amorphous In-Ga-Zn oxide (In:Ga:Zn = 2:1:3), Zn atom (bonded to 4 O; to 5 O without the defect; 2.52 Å from the defect) at an O vacancy (charge 0; the missing O was bonded to 2 In, 1 Ga and 1 Zn; nearest metals In at 2.3 Å, In at 2.4 Å, Zn at 2.5 Å, Ga at 3.0 Å and Zn at 3.2 Å) / r2SCAN meta-GGA (remark: such values missed their lab check; a learned potential made the glass) / quadrupole coupling C_Q of ⁶⁷Zn -28.6 MHz / field-gradient asymmetry η 0.84
hydroxylated monoclinic (-111) HfO2 with surface densities of 2.3 × 10¹⁴ cm⁻² terminal OH, 2.3 × 10¹⁴ cm⁻² bridging OH and 2.3 × 10¹⁴ cm⁻² H2O, N atom (in C4H13N2Si; bonded to 2 C and Si) of the adsorbed product of the step O-H* + SiH(NMe2)3 → O-SiH(NMe2)2* + HNMe2, adsorbate coverage of 0.76 per nm² / r2SCAN on r2SCAN+rVV10 geometries (remark: the product may have lower forms) / Bader charge of N (ground state) -1.56 e / Bader charge of N (with the core hole, counting its charge) -1.33 e / adsorbate's gain of Bader electrons with the core hole (which overstates the charge transfer) 0.13
CaF2 (space group Fm-3m), vacancy of F, net spin 1 μB at charge 0 and 0 μB at charge -1 / HSE06 + one-dimensional multiphonon theory (remark: near or past the s-wave limit, so it only shows fast capture; such values missed their lab check badly, and real capture can be far faster) / direct multiphonon capture cross-section at 300 K (electron capture at charge 0) 6.1e-14 cm² / direct multiphonon capture cross-section at 150 K (electron capture at charge 0) 8.5e-14 cm² / direct multiphonon capture cross-section at 450 K (electron capture at charge 0) 5e-14 cm² / direct multiphonon capture coefficient at 300 K (electron capture at charge 0) 9.6e-07 cm³/s / activation energy of the capture cross-section near 300 K (electron capture at charge 0) -0.01 eV
C grain-boundary diffusion in fcc Ir along the Σ5 (310)[001] symmetric tilt boundary / RPBE (remark: the same calculation in r2SCAN missed its lab check) / activation energy including any defect formation (along [001]) 0.70 eV / activation energy including any defect formation (along [1-30]) 0.96 eV / activation energy in the easiest direction minus the bulk's -0.79 eV / activation energy in the easiest direction minus the bulk's, plus the segregation energy -2.48 eV
amorphous Sc2O3, one H2 molecule, at one cell's bottleneck, in a ring of 4 Sc and 4 O atoms, centred 1.6 Å from the nearest atom of the undisturbed glass, closest contact H to O 1.69 Å / transition-state theory on r2SCAN+rVV10 (remark: not checked against measurements; a learned potential made the glass; for the intact gas, which may also react with the glass; the top is approximate, as no saddle converged; uncertain by an order of magnitude or more; a real film may be far more permeable) / log10 of the permeability in mol/(m s Pa) (that cell's, dilute gas, 25 °C) -41.1 / log10 of the permeability in mol/(m s Pa) (that cell's, dilute gas, 200 °C) -31.0 / log10 of the permeability in mol/(m s Pa) (that cell's, dilute gas, 400 °C) -25.9
Si (space group Fd-3m), Pd on Si's site at the perfect 60° dislocation, Burgers vector 1/2⟨110⟩, line along ⟨110⟩, glide plane (111), core structure: glide set, with a 5/7 ring and its core atoms paired along the line, one defect per 15.4 Å of line / HSE06 on r2SCAN geometries (remark: not checked against measurements) / most stable charge state (at the core, Fermi level at mid-gap) 0.00 e / most stable charge state (in the bulk, Fermi level at mid-gap) 0.00 e / transition level above the bulk valence band (+2/+1, in the bulk) 0.07 eV / transition level above the bulk valence band (+1/0, in the bulk) 0.36 eV / transition level above the bulk valence band (0/-1, in the bulk) 0.87 eV
free-standing rock-salt (Fm-3m) MgO(100) slab with 7 cation layers, 3×3 cell with bare faces: 1 Zn substituted for Mg, 79 Å² cell, dopant layer = outermost cation layer / r2SCAN on r2SCAN+rVV10 geometries (remark: the same calculation in r2SCAN+rVV10 missed its lab check) / segregation energy from the film's middle (negative if favorable) -0.185 eV per Zn
reaction Al(CH3CH(CH2)CH3)2(Cp)* → Al(CH3CH(CH2)CH3)(Cp)* + CH3CH(CH2)CH3* on Al-terminated D023-ZrAl3(110) / rev-vdW-DF2 (remark: this method missed its lab check) / activation barrier from the adsorbed reactant 0.11 eV / energy of the transition state relative to the gas-phase reactant -1.26 eV
hydroxylated α-Al2O3(0001), with 15.3 bridging OH per nm², surface O atom (bonded to 2 Al, and to Al of the adsorbate; level with the adsorbate-free surface's top heavy atom; one of 2 alike) beside the adsorbed product of the step O-H* + O-AlBr2* → (O)2AlBr* + HBr (earlier: AlBr3 monomer binds at O-H and loses Br as HBr), coverage 0.73 per nm² / HSE06 ΔSCF on r2SCAN+rVV10 geometries (remark: its lab check passed, but had no case like this; the product may have lower forms) / core-level O 1s binding energy (from the vacuum level of the adsorbate-free surface, calibrated to one measured line) 534.04 eV / core-level O 1s binding-energy shift (relative to the substrate's own line) -0.12 eV
a single Ir adatom on bare wurtzite ZnO(10-10) / r2SCAN+rVV10 (remark: this method missed its lab check on metal adatoms; the adatom is metastable, as it's lower once it enters or rearranges the surface) / adsorption energy from the free atom (negative if bound) -2.972 eV
amorphous In-Ga-Zn oxide (In:Ga:Zn = 1:1:2), O atom (bonded to 1 In, 1 Ga and 1 Zn; 3.72 Å from the defect) at an O vacancy (charge 0; the missing O was bonded to 2 In and 1 Ga; nearest metals Ga at 1.5 Å, In at 1.7 Å, In at 2.2 Å, Ga at 3.3 Å and Ga at 3.5 Å) / HSE06 on r2SCAN geometries (remark: such values missed their lab check; a learned potential made the glass) / quadrupole coupling C_Q of ¹⁷O 3.99 MHz
RhAl (space group #221), germanium substituting for rhodium, chemical potentials bounded by the elemental phases or spontaneous vacancy formation, competing compounds not considered / PBEsol on r2SCAN geometries (remark: not checked against measurements) / solution energy (Rh-rich, Ge from bulk Ge) 3.55 eV / solution energy (Al-rich, Ge from bulk Ge) 1.61 eV
Al/Ru-terminated RuAl(110) with one Al atom 2.1 Å below the surface replaced by Mo / rev-vdW-DF2 / height of Mo above the clean surface's top atoms -2.02 Å / displacement of Mo from the lattice site 0.10 Å / distance from Mo to the nearest Ru 2.54 Å / distance from Mo to the nearest Al 2.97 Å / Bader charge of Mo 0.80 e / largest displacement of a host atom 0.07 Å
charge-compensated Mg-doped Hf0.75Zr0.25O2, space group Pbcn (No. 60), 3.12% cation-site doping, 1.56% of O sites vacant, zero stress, one Hf23Zr8MgO63 special quasirandom structure (SQS) / DFT (PBEsol) (remark: not checked against measurements) / shortest edge of the pseudocubic cell 4.934 Å / middle edge of the pseudocubic cell 5.197 Å / longest edge of the pseudocubic cell 5.680 Å
N-adsorbed InP(110) (θ = 1.4 N/nm², initially adsorbate-free surface), surface unit cell of 1.47 nm² / r2SCAN+rVV10 (remark: a rebuilt layer, which a real surface needn't reach; this coverage is unstable against its neighbours, or a lower structure was missed; this method missed its lab check on level shifts) / highest occupied level of the slab's upper half (relative to vacuum) -5.73 eV / lowest unoccupied level of the slab's upper half (relative to vacuum) -4.23 eV
non-crystalline In-Ga oxide of metal composition In:Ga = 2:1, In atom (bonded to 5 O at 2.09 to 2.33 Å), non-defective cell, melt-quench realization 4 / HSE06 on r2SCAN geometries (remark: such values missed their lab check, which had only other elements; a learned potential made the glass) / quadrupole coupling C_Q of ¹¹⁵In 411 MHz
zinc-blende ZnSe, complex of lithium substituting for zinc and aluminum substituting for zinc, charge 0, Cs symmetry, local vibrational mode: the highest of 6, mainly a stretch of Se-Li / PBEsol at r2SCAN's lattice / harmonic wavenumber (64-site cell, one k-point) 380 cm-1
aqueous [WF5(OH)]⁻, octahedral, doublet / ωB97M-V/SMD//B3LYP-D4 with no outer waters / intrinsic atomic orbital charge on W 2.22 e / mean intrinsic atomic orbital charge per F ligand -0.56 e / intrinsic atomic orbital charge on the hydroxide ligand -0.41 e / intrinsic atomic orbital charge on the most positive H 0.406 e / spin population on W 0.87
ZrCp(NMe2)3 adsorbed on fluorinated bixbyite In2O3(111), with 3.4 bridging F per nm², molecular adsorbate, areal density 0.56 nm⁻² / RPBE-D3//r2SCAN+rVV10 (remark: not checked against measurements; a bond of the surface opens) / adsorption energy (negative if bound) -1.95 eV
4H-SiC (space group P63mc), B on C's site next to P on Si's site, 4H polytype, charge +1, spin 1/2, on the quasi-cubic site of C and the quasi-cubic site of Si, about C1 symmetry, nucleus: P with 3 C at 1.82 Å and 1 B at 1.87 Å, part of the defect, 1.87 Å from the atom with the most spin / PBEsol on HSE06 geometries / net spin on the atom (in its Voronoi cell) 0.007 electrons
β-Si3N4(0001) with 6.0 NH2 and 6.0 NH per nm², reaction N-SiHCl2* + NH2 → N-SiCl2* + NH3 (hydrogen abstraction by a radical; following N-H* + SiHCl3 → N-SiHCl2* + HCl; the grafted Si is bonded to one NH of the surface), 1.50 nm² cell / transition-state theory on HSE06-D3(BJ)//r2SCAN+rVV10 with a ωB97M-V cluster correction (remark: not checked against measurements) / log10 of the rate constant of crossing the barrier in s⁻¹ (from the adsorbed state, 300 °C) 9.7 / log10 of the rate constant of crossing the barrier in s⁻¹ (from the adsorbed state, 400 °C) 10.0
amorphous multicomponent oxide with In, Ga and Zn cations in a mole ratio of 1:1:4, O atom (bonded to 1 In and 2 Zn; 3.34 Å from the defect) at an O vacancy holding one H (charge -1; as H on metal; the missing O was bonded to 1 In and 2 Zn; nearest metals Zn at 1.6 Å, Zn at 1.8 Å, In at 1.8 Å, Zn at 2.8 Å and In at 2.9 Å) / r2SCAN meta-GGA (remark: not checked against measurements; a learned potential made the glass; metals trap two of the electrons, and in HSE06 such forms are almost never as stable as charge +1; without the cell's charged background, about 0.2 eV higher per unit of positive charge; with the core hole its sign may differ) / initial-state O 1s binding-energy shift (relative to its element's mean in the defect-free film) -0.36 eV / initial-state O 1s binding-energy shift (relative to the same atom without the defect) -0.10 eV
non-crystalline In-Zn oxide of metal composition In:Zn = 1:5, Zn atom (neighbours O at 1.92, 1.94 and 2.14 Å; H at 1.62 Å; nearest metal Zn at 2.66 Å; 1.62 Å from the defect) at interstitial H (charge -1; as H on metal; nearest metals Zn at 1.6 Å, Zn at 1.9 Å, Zn at 2.1 Å, Zn at 3.0 Å and Zn at 3.1 Å) / HSE06 on r2SCAN geometries (remark: such values missed their lab check; a learned potential made the glass; usually not the lowest form at this charge) / quadrupole coupling C_Q of ⁶⁷Zn 27.1 MHz / field-gradient asymmetry η 0.30
Ru (space group P63/mmc), ordered alloy with Pt on 1 of 16 Ru sites, neutral Ru15Pt cell of symmetry P-6m2 / DFT (PBEsol) / mean lattice constant a (of the host's cell) 2.696 Å / mean lattice constant c (of the host's cell) 4.262 Å